First-principles data

According to r2SCAN+rVV10, tetragonal Ca$_3$Se$_4$Sn (P4/mmm) (for T = 300 K) has a median speed of the phonons responsible for heat conduction along the easiest heat-flow direction of 1.7 km/s and a median relaxation time τ of the heat carriers in the direction of maximum thermal conductivity of 4.6 ps.
At the HSE06 + SOC level, electrons in Ba2BiScO6 (Fm-3m) shows a thermoelectric power at room temperature and a carrier density of 1e+18 cm⁻³ of -525 μV/K, a thermoelectric power at room temperature and a carrier density of 1e+19 cm⁻³ of -329 μV/K, a thermoelectric power at room temperature and a carrier density of 1e+20 cm⁻³ of -149 μV/K and a thermoelectric power at room temperature and a carrier density of 1e+21 cm⁻³ of -40 μV/K.
According to r2SCAN and r2SCAN+rVV10, orthorhombic AsS$_3$Y (Ama2) has an ion-clamped dielectric constant of 5.82, an ionic dielectric constant ε$_{ion}$ of 4.16, an index of refraction (n) of 2.41, an optical anisotropy Δn of 0.077, a below-gap reflectance of 0.171 and a high-frequency polarizability α$_∞$ of 19.8 Å³ per formula unit.
At the HSE06 + SOC level, Bi2S3 (C2/m) shows a thermopower S (undoped, T = 300 K) of -503 μV/K, a thermopower S (undoped, T = 600 K) of -278 μV/K and a thermopower S (undoped, T = 900 K) of -202 μV/K.
According to r2SCAN + SOC, electrons in the conduction band of orthorhombic ordered Cd$_{0.5}$Zn$_{0.5}$S (Pna2$_1$) has a thermoelectric power at room temperature and a carrier density of 1e+18 cm⁻³ of -276 μV/K, a thermoelectric power at room temperature and a carrier density of 1e+19 cm⁻³ of -109 μV/K and a thermoelectric power at room temperature and a carrier density of 1e+20 cm⁻³ of -29 μV/K.
According to r2SCAN + SOC, holes in MgCdSi2P4 (I-4) has a thermoelectric power at room temperature and a carrier density of 1e+18 cm⁻³ of 534 μV/K, a thermoelectric power at room temperature and a carrier density of 1e+19 cm⁻³ of 354 μV/K, a thermoelectric power at room temperature and a carrier density of 1e+20 cm⁻³ of 231 μV/K and a thermoelectric power at room temperature and a carrier density of 1e+21 cm⁻³ of 115 μV/K.
At the r2SCAN+U and HSE06 level, tetragonal MnMoNbO$_6$ (P4$_2$nm) (remark: signs depend on the cell's orientation) shows a piezoelectric stress coefficient e$_{15}$ of 4.16 C m⁻², a piezoelectric stress coefficient e$_{31}$ of -0.29 C m⁻² and a piezoelectric stress coefficient e$_{33}$ of 0.59 C m⁻².
At the HSE06 level, vacancy-ordered double perovskite cesium tin(IV) iodide shows an ion-clamped dielectric constant of 4.31, an index of refraction (n) of 2.08, an optical anisotropy Δn of 0.000, a below-gap reflectance of 0.122 and a high-frequency polarizability α$_∞$ of 49.0 Å³ per formula unit.
At the r2SCAN and r2SCAN+rVV10 level, rhombohedral AsBiSe$_3$ (R3m) shows a maximum polar LO phonon wavenumber of 221 cm⁻¹.
According to r2SCAN+U, orthorhombic YMnO3 (Pnma) (at 600 K) has an ω at 50% κ$_{ph}$ accumulation (100 nm grains) of 93 cm⁻¹ and an ω at 90% κ$_{ph}$ accumulation (100 nm grains) of 443 cm⁻¹.
According to r²SCAN, AgZn2BO4 (I-42m) has a convex hull distance ΔE$_{hull}$ of 45 meV atom⁻¹, a crystal binding energy relative to isolated atoms of 4.56 eV atom⁻¹ and a mass per unit volume of 6.27 g cm⁻³.
According to r²SCAN, orthorhombic ordered Mg$_{0.5}$Zn$_{0.5}$O (Pna2$_1$) (remark: signs depend on the cell's orientation) has an optical-phonon contribution to the Pockels tensor element r$_{33}$ of -1.35 pm/V, an optical-phonon contribution to the Pockels tensor element r$_{23}$ of 0.73 pm/V, an optical-phonon contribution to the Pockels tensor element r$_{13}$ of 0.62 pm/V, an optical-phonon contribution to the Pockels tensor element r$_{42}$ of 0.47 pm/V and an optical-phonon contribution to the Pockels tensor element r$_{51}$ of 0.46 pm/V.